intermetallic Ti₂Fe₃Al (P4/mmm) | r2SCAN meta-GGA | mean Bader basin volume (Ti): 9.2 Å³ | mean Bader basin volume (Fe): 16.3 Å³ | mean Bader basin volume (Al): 6.3 Å³
CaIr2Al4 (Pnma) | r2SCAN meta-GGA | mean Bader basin volume (Ca): 12.5 Å³ | mean Bader basin volume (Ir): 36.8 Å³ | mean Bader basin volume (Al): 8.8 Å³
nickel palladium antimonide Ni₂PdSb₆ (P-31m) | r2SCAN meta-GGA | mean Bader basin volume (Ni): 13.9 Å³ | mean Bader basin volume (Pd): 20.9 Å³ | mean Bader basin volume (Sb): 25.1 Å³
calcium palladium phosphide CaPd₃P (P4/nmm) | r2SCAN meta-GGA | mean Bader basin volume (Ca): 13.2 Å³ | mean Bader basin volume (Pd): 19.5 Å³ | mean Bader basin volume (P): 16.4 Å³
intermetallic Co₄Al₁₃ (C2/m) | r2SCAN meta-GGA | mean Bader basin volume (Co): 27.8 Å³ | mean Bader basin volume (Al): 9.7 Å³
O₆OsRbTe (P312) | r2SCAN meta-GGA | mean Bader basin volume (Rb): 27.1 Å³ | mean Bader basin volume (Os): 11.1 Å³ | mean Bader basin volume (Te): 9.1 Å³ | mean Bader basin volume (O): 15.6 Å³
manganese chromium tin oxide Mn₃Cr₃Sn₂O₁₆ (Cm) | r2SCAN+U | mean Bader basin volume (Mn): 6.7 Å³ | mean Bader basin volume (Cr): 6.9 Å³ | mean Bader basin volume (Sn): 10.2 Å³ | mean Bader basin volume (O): 12.9 Å³
intermetallic Sr₂RhAu₃Ga₄ (P-4m2) | r2SCAN meta-GGA | mean Bader basin volume (Sr): 18.4 Å³ | mean Bader basin volume (Rh): 22.1 Å³ | mean Bader basin volume (Au): 26.9 Å³ | mean Bader basin volume (Ga): 16.6 Å³
vanadium sulfide VS₂ (P6₃mc) | r2SCAN+rVV10 | mean Bader basin volume (V): 8.6 Å³ | mean Bader basin volume (S): 22.5 Å³
Sr3TcO6 (P21/c) | r2SCAN meta-GGA | mean Bader basin volume (Sr): 16.5 Å³ | mean Bader basin volume (Tc): 8.9 Å³ | mean Bader basin volume (O): 14.6 Å³
barium gold phosphide Ba₈Au₂P (C2/m) | r2SCAN meta-GGA | mean Bader basin volume (Ba): 49.4 Å³ | mean Bader basin volume (Au): 56.9 Å³ | mean Bader basin volume (P): 44.4 Å³
palladium gold antimonide Pd₆Au₂Sb (C2/m) | r2SCAN meta-GGA | mean Bader basin volume (Pd): 15.5 Å³ | mean Bader basin volume (Au): 17.6 Å³ | mean Bader basin volume (Sb): 17.0 Å³
lanthanum magnesium titanium oxide La₄MgTi₃O₁₂ (P-1) | r2SCAN+U | mean Bader basin volume (La): 17.6 Å³ | mean Bader basin volume (Mg): 4.5 Å³ | mean Bader basin volume (Ti): 7.4 Å³ | mean Bader basin volume (O): 12.7 Å³
intermetallic PtCu₅Zn₆ (Immm) | r2SCAN meta-GGA | mean Bader basin volume (Pt): 19.3 Å³ | mean Bader basin volume (Cu): 12.6 Å³ | mean Bader basin volume (Zn): 11.9 Å³
C8H8N2S (P-1) | r2SCAN+rVV10 | mean Bader basin volume (C): 9.6 Å³ | mean Bader basin volume (H): 6.3 Å³ | mean Bader basin volume (N): 15.8 Å³ | mean Bader basin volume (S): 25.7 Å³
Ba4ZnIn2 (I4/mmm) | r2SCAN meta-GGA | mean Bader basin volume (Ba): 35.6 Å³ | mean Bader basin volume (Zn): 46.4 Å³ | mean Bader basin volume (In): 53.7 Å³
yttrium niobium oxide YNb₂O₆ (C2/m) | r2SCAN meta-GGA | mean Bader basin volume (Y): 12.9 Å³ | mean Bader basin volume (Nb): 10.1 Å³ | mean Bader basin volume (O): 14.9 Å³
intermetallic CaMg₃Cu₂ (P6/mmm) | r2SCAN meta-GGA | mean Bader basin volume (Ca): 16.5 Å³ | mean Bader basin volume (Mg): 10.4 Å³ | mean Bader basin volume (Cu): 38.5 Å³
intermetallic Y₄ScRu₅ (P4/mmm) | r2SCAN meta-GGA | mean Bader basin volume (Y): 14.2 Å³ | mean Bader basin volume (Sc): 10.5 Å³ | mean Bader basin volume (Ru): 24.3 Å³
intermetallic Mn₂TiGa (Fm-3m) | r2SCAN meta-GGA | mean Bader basin volume (Mn): 14.5 Å³ | mean Bader basin volume (Ti): 11.3 Å³ | mean Bader basin volume (Ga): 16.7 Å³
AsGeW (C2/m) | r2SCAN meta-GGA | mean Bader basin volume (W): 15.5 Å³ | mean Bader basin volume (Ge): 17.1 Å³ | mean Bader basin volume (As): 18.0 Å³
intermetallic Sr₂Pt₃Zn₄ (Cmce) | r2SCAN meta-GGA | mean Bader basin volume (Sr): 17.6 Å³ | mean Bader basin volume (Pt): 25.1 Å³ | mean Bader basin volume (Zn): 15.5 Å³
strontium calcium chloride SrCa₂Cl₆ (P-31m) | r2SCAN+rVV10 | mean Bader basin volume (Sr): 19.3 Å³ | mean Bader basin volume (Ca): 13.0 Å³ | mean Bader basin volume (Cl): 35.4 Å³
Ti6RhPd5 (Immm) | r2SCAN meta-GGA | mean Bader basin volume (Ti): 10.6 Å³ | mean Bader basin volume (Rh): 20.5 Å³ | mean Bader basin volume (Pd): 19.9 Å³
intermetallic Pt₅Cu₄Zn (P4/mmm) | r2SCAN meta-GGA | mean Bader basin volume (Pt): 17.2 Å³ | mean Bader basin volume (Cu): 10.1 Å³ | mean Bader basin volume (Zn): 9.9 Å³
Sr2Zn2Ge (C2/m) | r2SCAN meta-GGA | mean Bader basin volume (Sr): 21.8 Å³ | mean Bader basin volume (Zn): 29.2 Å³ | mean Bader basin volume (Ge): 33.5 Å³
Pt2RhSi (C2/m) | r2SCAN meta-GGA | mean Bader basin volume (Pt): 17.2 Å³ | mean Bader basin volume (Rh): 14.7 Å³ | mean Bader basin volume (Si): 8.2 Å³
bismuth copper oxide BiCu₂O₄ (I4₁/a) | r2SCAN meta-GGA | mean Bader basin volume (Bi): 16.3 Å³ | mean Bader basin volume (Cu): 9.5 Å³ | mean Bader basin volume (O): 11.4 Å³
indium tin vanadium fluoride InSnVF₆ (P1) | r2SCAN+U+rVV10 | mean Bader basin volume (In): 26.2 Å³ | mean Bader basin volume (Sn): 22.0 Å³ | mean Bader basin volume (V): 7.9 Å³ | mean Bader basin volume (F): 14.2 Å³
AgAl₂Ir₂MnTi₂ (P-4m2) | r2SCAN meta-GGA | mean Bader basin volume (Ti): 9.1 Å³ | mean Bader basin volume (Mn): 14.3 Å³ | mean Bader basin volume (Ir): 25.7 Å³ | mean Bader basin volume (Ag): 17.6 Å³ | mean Bader basin volume (Al): 6.0 Å³
SrCaZnSbAs (Cmc21) | r2SCAN+rVV10 | mean Bader basin volume (Sr): 21.1 Å³ | mean Bader basin volume (Ca): 13.8 Å³ | mean Bader basin volume (Zn): 17.5 Å³ | mean Bader basin volume (Sb): 46.3 Å³ | mean Bader basin volume (As): 35.3 Å³
Sc2AgZn3 (Pmm2) | r2SCAN meta-GGA | mean Bader basin volume (Sc): 12.0 Å³ | mean Bader basin volume (Ag): 23.3 Å³ | mean Bader basin volume (Zn): 19.6 Å³